| Formula | Space group | Case | Theory | Result |
|---|---|---|---|---|
| Cd3HgSb4As4 | R3m | - | HISS | DOS within ~0.4 eV of EF 0.327 states/eV per atom |
| Sc₂ZnAl | #65 | - | DFT-LDA | DOS within ~0.4 eV of EF 0.656 states/eV per atom |
| Y₄InGa₃Se₂ | #6 | - | HSE06 hybrid DFT | DOS within ~0.4 eV of EF 0.196 states/eV per atom; mixing enthalpy with respect to R3̄m Y₂Ga₂Se and R3̄m Y₂In₂Se 12.49 meV per atom |
| IrSi | Pnma | on the lattice of NiSi | HSEsol | DOS within ~0.4 eV of EF 0.393 states/eV per atom |
| In₅P₂AsNSb | #8 | - | r2SCAN meta-GGA | DOS within ~0.4 eV of EF 0.056 states/eV per atom; mixing enthalpy with respect to Cm In₅P₂As₂Sb and Cm In₅P₂N₂Sb 15.90 meV per atom |
| Zr₃Ti₃Ge₂Si | #189 | - | r2SCAN meta-GGA | DOS within ~0.4 eV of EF 0.646 states/eV per atom |
| Hf₂ZrSe₃Te₃ | #157 | - | r2SCAN meta-GGA | DOS within ~0.4 eV of EF 0.165 states/eV per atom |
| Sr₈RuIr₃ | #221 | - | HSE06 hybrid DFT | DOS within ~0.4 eV of EF 0.602 states/eV per atom |